crystal, system, theory, magnetic moment within the TiCl's atomic spheres (at 157.31 fs) [μB]
pristine TiN(100) after an uptake of 5.6 Cl atoms nm⁻², "recoil ejection of TiCl from the surface, single trajectory, recoil energy 8.294 eV, whole TiCl group kicked along the outward surface normal, 5 Ti–N bonds to the surface, group's Ti atom 2.25 Å below the topmost atom, 0.71 nm² cell, 0 K", r2SCAN molecular dynamics, 2.00